First-principles data

crystal; space group; case; theory; defect formation enthalpy ΔHf [eV]
monoclinic Sn₂Ge₂STe₃; Pm, No. 6; neutral Te vacancy defect (Vac_Te) (next to 1 Ge and 2 Sn), 32-atom cell, μi = μi(pure element); rVV10; 1.5